When defect complex V_O + 2 H near the heterointerface of an amorphous Al2O3 film on amorphous SiO2 (0.5 Å deep in a-SiO2, measured from interface 1) is calculated with r2SCAN meta-GGA (remark: one site in one model; shallow levels aren't counted; the passivant doesn't stay bonded at the defect; includes a wider rearrangement of the stack), the stable charge state q at EF = EV (amorphous Al2O3) is 4 e and the stable charge state with the Fermi level at the conduction band minimum of a-Al2O3 is -2 e.